DFT results

At the r2SCAN meta-GGA level, triclinic Ag3Hf2F14 (space group No. 2) shows a formation energy of -2.75 eV atom⁻¹. At the r2SCAN meta-GGA level, cubic Zr4Sb3 (space group No. 220) shows a formation energy of -0.79 eV atom⁻¹. At the r²SCAN+rVV10 level, half-Heusler TiPtGe (space group F-43m) shows a formation energy of -0.96 eV atom⁻¹. At the r2SCAN meta-GGA level, monoclinic Sr7Mn4O13 (space group No. 14) shows a formation energy of -2.72 eV atom⁻¹. According to r²SCANh, monoclinic Ag7Cd16InGa8S32 (space group No. 8) has a formation energy of -0.75 eV atom⁻¹. At the HSEsol level, AgAlTe2 (space group I-42d) shows a formation energy of -0.47 eV atom⁻¹. According to r²SCANh, tetragonal LiCu15P16N32 (space group No. 82) has a formation energy of -0.36 eV atom⁻¹. At the r²SCAN+rVV10 level, hexagonal SnTa3S6 (space group No. 193) shows a formation energy of -1.15 eV atom⁻¹. At the r2SCAN meta-GGA level, trigonal Hf5N4 (space group No. 164) shows a formation energy of -1.73 eV atom⁻¹. At the r²SCAN+rVV10 level, monoclinic Pb4(CO3)Cl6·H2O (space group No. 11) shows a formation energy of -1.42 eV atom⁻¹. According to r2SCAN meta-GGA, Ru3PdAl4 (space group Pmmm) has a formation energy of -0.83 eV atom⁻¹. At the HSE06 hybrid DFT level, Y27SbN26 (space group Fm-3m) shows a formation energy of -1.69 eV atom⁻¹. At the r²SCAN+rVV10 level, Ni2Te (space group P-3m1) shows a formation energy of -0.11 eV atom⁻¹. At the optB86b-vdW level, Sc2BC2 (space group I4/mmm) shows a formation energy of -0.68 eV atom⁻¹. At the r2SCAN meta-GGA level, CuSi (space group Immm) shows a formation energy of 0.08 eV atom⁻¹. According to r²SCAN+rVV10, Sb2TeCl (space group R-3m) has a formation energy of -0.38 eV atom⁻¹.